amorphous SiO<sub>2</sub> with 4.1 OH/nm², reaction pyrrole → NC4H4* + H* (by N-H scission, opening one of the surface's Si-O bonds), 1.45 nm² cell, gas at 10 Pa
functional: transition-state theory on HSE06-D3(BJ)//r²SCAN+rVV10
remark: r2SCAN+rVV10 missed its lab check on sticking probabilities; one patch of a glass that a learned potential made; the adsorbed and transition states count from slightly different forms of the surface; the product can fall back, so it assumes a further step that takes 1 s; the slab has a lower form; with estimated vibrations
log10 of the site-normalised net rate (s⁻¹) at 150 °C, parallel reactions not considered: -15.5
log10 of the site-normalised net rate (s⁻¹) at 250 °C, parallel reactions not considered: -13.4
log10 of the site-normalised net rate (s⁻¹) at 350 °C, parallel reactions not considered: -13.4
log10 of the site-normalised net rate (s⁻¹) at 450 °C, parallel reactions not considered: -13.4

bare Cu(111), reaction [C6H6N]* + Hf(OiPr)4 → OiPr* + [C6H6N]Hf(OiPr)3 (Hf(OiPr)4 = tetraisopropoxohafnium) at a full inhibitor layer of aniline (bound by aniline → C6H6N* + ½ H2; 5.4 per nm²), less one molecule per cell,, 1.48 nm² cell, gas at 10 Pa
functional: transition-state theory on optB88-vdW//r²SCAN+rVV10
remark: not checked against measurements; a surface atom is drawn up, over an unknown barrier; an inhibitor lifts off the surface, over an unknown barrier; from a constrained structure, not a true saddle; the final products' energy is unknown; with estimated vibrations
log10 of the site-normalised net rate (s⁻¹) at 150 °C, parallel reactions not considered: -21.9
log10 of the site-normalised net rate (s⁻¹) at 250 °C, parallel reactions not considered: -18.5
log10 of the site-normalised net rate (s⁻¹) at 350 °C, parallel reactions not considered: -16.2

a-Si<sub>3</sub>N<sub>4</sub> with an areal density of 4.3 per nm² for NH<sub>2</sub> and 4.3 per nm² for NH, reaction [CHO2]* + HfCl4 → Cl* + [CHO2]HfCl3 at a full inhibitor layer of HCOOH (bound by HCOOH + NH2* → CHO2* + NH3; 4.3 per nm²), 1.16 nm² cell, gas at 10 Pa
functional: transition-state theory on rev-vdW-DF2//r²SCAN+rVV10
remark: not checked against measurements; its edge-sharing tetrahedra may be unusually reactive; one patch of a glass that a learned potential made; the slab has a lower form; with estimated vibrations
log10 of the site-normalised net rate (s⁻¹) at 150 °C, parallel reactions not considered: -12.8
log10 of the site-normalised net rate (s⁻¹) at 250 °C, parallel reactions not considered: -8.3
log10 of the site-normalised net rate (s⁻¹) at 350 °C, parallel reactions not considered: -6.8

amorphous Al<sub>2</sub>O<sub>3</sub> with 7.2 OH/nm², reaction [CH3S]* + MoCl5 → Cl* + [CH3S]MoCl4 at a full inhibitor layer of methanethiol (bound by MeSH + OH* → CH3S* + H2O; 4.5 per nm²), less one molecule per cell,, 1.11 nm² cell, gas at 10 Pa
functional: transition-state theory on HSE06-D3(BJ)//r²SCAN+rVV10
remark: not checked against measurements; an unconfirmed saddle; one patch of a glass that a learned potential made; the slab has a lower form; with estimated vibrations
log10 of the site-normalised net rate (s⁻¹) at 250 °C, parallel reactions not considered: 4.1
log10 of the site-normalised net rate (s⁻¹) at 400 °C, parallel reactions not considered: 4.1
log10 of the site-normalised net rate (s⁻¹) at 550 °C, parallel reactions not considered: 4.0